First-principles data

Q: What does r2SCAN+U give for AgWF8 (silver tungsten fluoride) (space group #4)?
A: The mean atomic volume is 16.5 A^3/atom.

Task: estimate the r2SCAN+rVV10 result for U3VSb5 (uranium vanadium antimonide) (space group #193).
Answer: mean atomic volume 25.1 A^3/atom